Computed values

* HCl on δ-Ni2Si(100) in the b < a < c setting, Ni-terminated, precovered with H (11.5 nm⁻²), supercell area of 1.05 nm²: RPBE//rev-vdW-DF2 (remark: the same calculation in rev-vdW-DF2 missed its lab check on clean surfaces; an adsorbed state may be short-lived) adsorption energy E_ads (negative = bound) 0.13 eV, shift in adsorption energy vs. the clean surface (positive if weaker) 0.25 eV
* baddeleyite (zirconium oxide), C_{O}–Ge_{Zr} pair, charge -1, spin 1/2, on the O site with 4 Zr at a mean 2.21 Å, about C1 symmetry, nucleus: O with 3 Zr at 2.05 to 2.17 Å, 3.09 Å from the atom with the most spin: r²SCAN on HSE06 geometries (remark: this charge is never the stable one) quadrupolar coupling constant χ of oxygen-17 -0.63 MHz, integrated spin magnetization in the atom's Voronoi volume 0.025 electrons
* α-AlF3(01-12) + 1 AlF3, reaction Al* + 3 F* + iPrOH(g) → AlF2(OiPr)(g) + HF(g) at the added Al atom (originally bonded to 5 F), 1.92 nm² supercell: HSE06-D3(BJ)//r²SCAN+rVV10 (remark: r2SCAN+rVV10 missed its lab check on which materials etch) energy change of the overall reaction per etched atom 3.62 eV
* α-quartz GeO2 (space group P3121), interstitial Br, in the lowest form on its migration path: DFT-HSE06 (remark: a rival form or path lies close; not checked against measurements) lowest of the three principal elastic dipole components, charge -1, Fermi level pinned to the VBM (positive = lattice dilation) 6.7 eV, intermediate principal double-force moment of the defect (elastic dipole, positive = expansive), charge -1, Fermi level at the top of the valence band 9.1 eV, largest principal elastic dipole component, q = -1, Fermi level referenced to and set at the VBM (positive sign for lattice dilation) 11.5 eV
* amorphous In-Ga-Zn oxide (In:Ga:Zn = 1:4:1), O atom (neighbours Ga at 1.82 Å (which has 4 O), Ga at 1.85 Å (4 O)), defect-free, quenched sample 6, 1 eV broadening, energy scale calibrated to ZnO's measured peak: r²SCAN with half a core hole (remark: such values missed their lab check; a learned potential made the glass) oxygen K-edge XAS onset (0.25 Mb cross-section threshold) 532.48 eV, centroid energy of the O K-edge absorption spectrum between 528 and 548 eV 538.60 eV, energy position of peak 1 of 2 in the O K-edge X-ray absorption near-edge structure 535.3 eV, O K-edge NEXAFS peak energy (2nd peak out of 2) 542.9 eV
* hydrogen-terminated silicon (110) with one Si-H bond per top-layer atom, etch step (*Si)Si(OH)3 + H2O(g) → *SiH + Si(OH)4(g) (H2O breaking the last Si-Si back bond; once the site has reacted with 2 H2O), cell area 1.25 nm²: r²SCAN+rVV10 (remark: not checked against measurements; may include the relief of strain in an etched pit) reaction energy ΔEr (free reactants → free products) -2.49 eV, ΔE_rxn from isolated reactants to adsorbed products (before desorption) -2.88 eV, desorption energy of the gas-phase product 0.39 eV
* bare cubic TaN(100), distorted, Cl atom (bonded to Mo, and to Ta of the surface; Cl-Mo 2.44 Å, Cl-surface Ta 2.41 Å; one of 2 alike) of intact adsorbed MoCl5, coverage 0.65 per nm²: RPBE ΔSCF on r²SCAN+rVV10 geometries (remark: not checked against measurements; the thin slab distorts; the surface is metastable, as it has a lower form; may be in another magnetic state; the slab is probably too thin, so it may be 0.4 eV off) Cl 2p3/2 binding energy shift relative to Cl bonded to H in gas-phase HCl (work function of the adsorbate-free surface added) -4.94 eV
* bixbyite indium sesquioxide, Mo_{In}–F_{i} pair, ground-state configuration in each charge state: DFT-r2SCAN (remark: the supercell may bias an open shell's anisotropy; not checked against measurements) (dE_f/dε_∥)_min over orientations, (001) biaxial strain, tension positive, q = +1, EF = E_VBM -38 meV/%, biaxial strain coefficient of the defect formation energy ((001) plane, tensile positive), highest value over all orientations, charge state +1, Fermi energy at the valence-band edge -2 meV/%, minimum ∂E_form/∂ε over orientations, uniaxial tension along [110] with lateral relaxation, charge state +1, Fermi level at Ev -44 meV/%, strain coefficient of the formation energy (tension positive) for uniaxial loading along [110] with free lateral relaxation, most positive over orientations, charge +1, Fermi level at EV 19 meV/%
* hydrogen interstitial (H_i) in amorphous In-Zn oxide with In:Zn = 2:1, 168-atom model no. 8: r²SCAN + transition-state theory (remark: a learned potential made the glass; the activation energy is too high, to judge by measurements; corrected for the glass's own relaxation) defect diffusivity at 100 °C in charge state +1, as log10(D in cm²/s) -17.1, defect diffusivity at 200 °C in charge state +1, as log10(D in cm²/s) -13.7, defect diffusivity at 300 °C in charge state +1, as log10(D in cm²/s) -11.5, defect diffusivity at 400 °C in charge state +1, as log10(D in cm²/s) -9.9
* sapphire (aluminium oxide), Mg_{Al}–Y_{Al} pair, charge +1, spin 1, about C1 symmetry, nucleus: Mg with 5 O at 1.88 to 2.41 Å, part of the defect, 2.51 Å from the atom with the most spin: DD-PBE0 on HSE06 geometries ²⁵Mg nuclear quadrupole coupling constant 16.2 MHz, integrated spin magnetization in the atom's Voronoi volume -0.002 electrons
* Al(C2H5)2Cl on Al/Ru-terminated RuAl(110): rev-vdW-DF2 (remark: some starts fell apart, so it may be short-lived) nearest surface Ru distance from adsorbate Al 2.46 Å, shortest bond between an Al atom of the adsorbate and an Al atom of the surface 2.69 Å, nearest surface Ru distance from adsorbate C 2.36 Å, nearest surface Ru distance from adsorbate Cl 2.59 Å, longest Al-C bond length in the adsorbate 2.19 Å, intra-adsorbate Al–H bond length 2.00 Å
* third transition state in the aqueous cleavage of the Si-O bond of Si(CH3)(OH)2-OSiH3 (a cluster model of a low-k organosilicate) by water, 2 further explicit waters, in pure water, associative path; at this point: Si-O breaks and 3 H transfers: ωB97M-V/SMD//B3LYP-D4 bond order (Wiberg) of the Si–O linkage to the departing fragment 0.46, net atomic charge of the silicon centre from intrinsic atomic orbitals 1.78 e, leaving O atom charge (IAO) -0.99 e
* Rh(hfac)(CO)2* → Rh(hfac)(CO)* + CO* on Rh(111) with 23.5 B atoms nm⁻² preadsorbed, 1.57 nm² cell, hfac: hexafluoroacetylacetonate: harmonic transition-state theory on r²SCAN+rVV10//rev-vdW-DF2 (remark: the same calculation in rev-vdW-DF2 missed its lab check on clean surfaces' barriers; the layer has a lower arrangement that the search missed; the barrier may be too high, as the path starts above the reactants' lowest state; the surface itself rearranges; the search may have missed a lower arrangement of the layer; the slab's lower magnetic state isn't used; may be too fast, as any rise to the separated fragments isn't counted) base-10 logarithm of the reactive sticking coefficient at 300 °C 0.0
* the reaction IrF* → Ir* + F* on Ir(100): r²SCAN+rVV10//rev-vdW-DF2 (remark: the same calculation in rev-vdW-DF2 missed its lab check) barrier height from the adsorbed reactant to the transition state 1.44 eV
* otherwise clean InP(111)A-2×2, reaction H* + H* → H2(g) (recombinative desorption) at two bonded surface atoms (In-H and P-H), 1.80 nm² supercell: HSE06-D3(BJ)//r²SCAN+rVV10 (remark: not checked against measurements) reaction energy with products at infinite separation 0.19 eV, ΔE_rxn (adsorbed products, before desorption) 0.12 eV, E_des of the gaseous product 0.07 eV
* one Ge interstitial in hydrogenated amorphous silicon carbide, a-SiC:H, at 42% H, q = 0, ensemble mean over amorphous models, lowest-energy site in each: r²SCAN+rVV10 on r²SCAN geometries (remark: not checked against measurements; the glass is a bond-switching model) dissolution energy relative to bulk Ge 0.92 eV, incorporation energy relative to an isolated Ge atom -3.14 eV
* Ge(111), with one H on each top Ge atom, band of the symmetric Mo-O stretch of O bonded to Mo (one mode per cell) at the reacting site after the step Ge-H* + MoO2Cl2 → Ge-MoO2Cl* + HCl, 1.2 nm² cell: rev-vdW-DF2 (remark: the product may have lower forms) mean internuclear distance r of the bonds taking part in the stretch 1.700 Å
* O vacancy near the interface of SiO2 on a Si0.75Ge0.25(001) layer strained to the Si lattice, 5.7 Å into the amorphous SiO2 from interface 1, total charge 0, reaction: Si-Si + a free H atom → Si• + H-Si, or a bridge of H: RPBE (remark: one path at one site in one model; not checked against measurements) energy of the transition state relative to the final state 1.13 eV
* interstitial-type O defect near the interface of an orthorhombic Hf0.5Zr0.5O2(100) layer on non-crystalline SiO2, on the amorphous SiO2 side of interface 1 at 1.3 Å, 1 O + 1 Si neighbours in the 0 state and 1 Hf + 1 Si in the -2 state: DFT-HSE06 (remark: one site in one model) total spin magnetic moment (q = -2) 0.00 μB, shortest bond distance from the O atom, to a neighbouring Si, charge state -2 1.592 Å, Q(O) from IAO analysis, charge state -2 -0.89 e
* amorphous ternary oxide containing gallium and zinc in a mole ratio of 1 to 2, O atom (bonded to 4 Zn; 3.35 Å from the defect) at interstitial H (charge +1; as a hydroxyl; nearest metals Zn at 2.3 Å, Zn at 2.5 Å, Ga at 2.6 Å, Zn at 2.8 Å and Ga at 2.9 Å): DFT-r2SCAN (remark: such values missed their lab check; a learned potential made the glass; includes a lasting rearrangement of the glass) ¹⁷O NMR quadrupolar coupling parameter C_Q 2.40 MHz, quadrupolar asymmetry 0.58
* gaseous CoCp(C2H4)2, name: (cyclopentadienyl)bis(ethylene)cobalt: G0W0@ωB97X-D3(BJ)//ωB97X-D3(BJ) (remark: not checked against measurements) binding energy of occupied level 25, counted from the highest, with levels of like energy grouped 27.1 eV
* In-Ga-Zn oxide (amorphous, 1:1:2 metal atomic ratio), O atom (neighbours Zn at 2.03 Å (which has 4 O), In at 2.11 Å (6 O), Ga at 2.15 Å (5 O), In at 2.31 Å (4 O), Zn at 2.45 Å (5 O); 3.26 Å from the defect) at an O vacancy holding one H (charge -1; as H on metal; the missing O was bonded to 1 In, 1 Ga and 2 Zn; nearest metals In at 2.0 Å, Zn at 2.0 Å, Zn at 2.1 Å, Ga at 2.2 Å and Zn at 3.4 Å): LAK ΔSCF on r²SCAN geometries (remark: not checked against measurements; a learned potential made the glass; metals trap two of the electrons, and in HSE06 such forms are almost never as stable as charge +1; without the cell's charged background, about 0.2 eV higher per unit of positive charge) XPS chemical shift ΔEb of the O 1s level relative to its mean in the defect-free film -0.92 eV
* pristine (10-10) face of AlN, ordered monolayer of the sulfonic acid C18H38O3S (R-SO3H → RSO3* + H*, R = octadecyl, H* on a surface anion), 2.59 molecules/nm², 2 per cell: optB88-vdW on rev-vdW-DF2 geometries (remark: not checked against measurements) monolayer formation energy per molecule from the uncoated substrate and the vapor (negative values favorable) -7.01 eV
* clean β-Si3N4(0001) surface, O atom (bonded to C; O-C 1.14 Å; one of 3 alike) of intact adsorbed Mo(CO)6, coverage = 0.67/nm2: r²SCAN ΔSCF on r²SCAN+rVV10 geometries (remark: not checked against measurements; the surface is metastable, as it has a lower form; at best metastable, as a reacted form is lower) core-level O 1s binding-energy shift relative to O bonded to C in gaseous hexacarbonylmolybdenum -0.93 eV, initial-state part of the O 1s shift (relative to O bonded to C in gaseous hexacarbonylmolybdenum) 0.15 eV, final-state (screening) part of the O 1s shift (relative to O bonded to C in gaseous hexacarbonylmolybdenum) -1.08 eV
* amorphous ternary oxide containing indium and gallium in a mole ratio of 1 to 1, O atom (neighbours Ga at 1.85 Å (which has 4 O), In at 2.10 Å (5 O), In at 2.18 Å (6 O); 3.98 Å from the defect) at an O vacancy (charge +2; the missing O was bonded to 3 Ga; nearest metals Ga at 2.0 Å, Ga at 2.2 Å, Ga at 2.3 Å, Ga at 3.2 Å and In at 3.5 Å): r²SCAN with a full core hole (remark: such values missed their lab check; a learned potential made the glass) shift in the O K-edge absorption threshold with respect to the same atom without the defect 0.36 eV, shift of the intensity-weighted mean energy of the O K-edge absorption vs. the same atom with the defect absent -0.04 eV
* In-Ga-Zn oxide (amorphous, 3:1:1 metal atomic ratio), O atom (bonded to 2 In, 1 Ga and 1 Zn; 2.38 Å from the defect) at an O vacancy with one H 2.8 Å away (charge -1; as H on metal; the missing O was bonded to 3 In; the metals nearest to the vacant site are In at 1.6 Å, In at 1.8 Å, In at 2.3 Å, In at 3.2 Å and Ga at 3.6 Å): DFT-r2SCAN (remark: not checked against measurements; a learned potential made the glass; it may ionize in a larger cell; metals trap two of the electrons, and in HSE06 such forms are almost never as stable as charge +1; without the cell's charged background, about 0.2 eV higher per unit of positive charge; with the core hole its sign may differ) initial-state O 1s binding energy relative to the average for oxygen in the defect-free film 0.32 eV, initial-state ΔBE(O 1s) vs. the same atom without the defect -0.09 eV
* Si0.5Ge0.5(100), with OH on each dimer's Si and H on its Ge, on alternate sides of the row, C atom (in C5H2F6O2; bonded to O and 2 C) of reacted hexafluoroacetylacetone (enol) (inserted into a surface Ge-Si bond), coverage 0.82 per nm²: r²SCAN on r²SCAN+rVV10 geometries (remark: one random arrangement of the alloy; other products may be lower) ground-state QTAIM charge of C 0.46 e
* gaseous GeH2(CF3), name: dihydrido(trifluoromethyl)germanium: G0W0@ωB97X-D3(BJ)//ωB97X-D3(BJ) (remark: not checked against measurements) binding energy of occupied level 13, counted from the highest, with levels of like energy grouped 23.4 eV, binding energy of occupied level 14, counted from the highest, with levels of like energy grouped 38.1 eV, binding energy of occupied level 15, counted from the highest, with levels of like energy grouped 40.6 eV
* a-Ga2O3, O atom (bonded to 3 Ga; 3.74 Å from the defect) at an O vacancy (charge 0; the missing O was bonded to 3 Ga; nearest metals Ga at 1.6 Å, Ga at 1.8 Å, Ga at 2.1 Å, Ga at 3.1 Å and Ga at 3.3 Å): LAK on r²SCAN geometries (remark: such values missed their lab check; a learned potential made the glass) ¹⁷O NMR quadrupolar coupling parameter C_Q 5.40 MHz
* reactant-side complex (gas-phase silylation, MoCl4 + Si2Cl6 → Mo(SiCl3)Cl3 + SiCl4), spin multiplicity 3: ωB97X-D3(BJ) scissile Mo–Cl bond distance 2.24 Å, Mo–Cl Mayer BO (bond cleaved in the reaction) 1.08, internuclear distance R(Si-Si) of the bond that undergoes scission 2.32 Å, Mayer bond index of the scissile Si–Si bond 0.90, Mo–Si distance (bond formed in the reaction) 4.14 Å, Mayer bond order of the new Mo–Si bond made by the reaction 0.00
* In-Ga-Zn oxide (amorphous, 2:1:2 metal atomic ratio), O atom (bonded to 1 In, 1 Ga and 2 Zn; to 1 In and 2 Zn without the defect; 3.21 Å from the defect) at interstitial H (charge +1; as a hydroxyl; nearest metals Zn at 2.4 Å, Zn at 2.5 Å, Zn at 2.5 Å, In at 2.6 Å and In at 3.0 Å): LAK on r²SCAN geometries (remark: such values missed their lab check; a learned potential made the glass; includes a lasting rearrangement of the glass) ¹⁷O NMR quadrupolar coupling parameter C_Q 3.64 MHz
* monoclinic (P21/c) Hf0.5Zr0.5O2, clamped to the polar phase's (101) plane at +3% biaxial strain, in its own lowest orientation, one quasi-random Hf16Zr16O64 cell: DFT-r2SCAN (remark: not checked against measurements) energy referenced to the polar Pca21 film -57.7 meV per formula unit